{"formula": "cassiterite (stannic oxide)", "case": "Al substituting for Sn (AlSn)", "xc": "hybrid DFT (HSE06)", "nearest-neighbor Al-O distance (charge state +3) [Å]": 1.74, "off-centre displacement of the Al atom at charge +3 [Å]": 1.27}